First-principles data

We ran PET-OMat-S (machine-learned potential) on rocksalt AlP (No. 225) and found that its largest normal-mode wavenumber at the simulation cell's Brillouin-zone center is 334.1 1/cm.